Calculated properties

V₂Al₃ (space group P4/m), (100) slab, 9.0 Å film by HISS -> calculated band gap 0.00 eV